First-principles data

compound & symmetry & functional & remark & computed E$_g$ [eV] \\
\hline
Ba$_3$Er$_2$O$_5$Cl$_2$ & I4/mmm & HSE06 & 4f levels left out & 5.22 \\